{"compound": "V_O–N complex near the a-Al2O3/a-In3GaZn2O8 interface", "system": "distance from interface 2 into the amorphous In3GaZn2O8: 6.7 Å", "method": "TASK", "remark": "one site in one model; a metastable level in HSE06; the glass itself may hold the carrier; the defect moves or rebonds away from this site; includes a wider rearrangement of the stack; the same calculation in HSE06 missed its lab check", "transition level above valence band of amorphous In3GaZn2O8 (+3/+2) [eV]": 0.53}
{"compound": "N substituting for O near the a-HfO2/a-In3GaZn2O8 interface", "system": "distance from interface 1 into the amorphous In3GaZn2O8: 2.6 Å", "method": "DFT-r2SCAN", "remark": "one site in one model; a metastable level in HSE06; the glass itself may hold the carrier; includes a wider rearrangement of the stack; the same calculation in HSE06 missed its lab check", "transition level above valence band of amorphous In3GaZn2O8 (+2/+1) [eV]": 0.73, "transition level above valence band of amorphous In3GaZn2O8 (+1/0) [eV]": 0.56}